Simulation summary

Rb2Au2SeS in Amm2
functional: optB88-vdW
enthalpy of mixing ΔH$_{mix}$ from the Cmcm end members RbAuS and RbAuSe: 2.389 meV atom⁻¹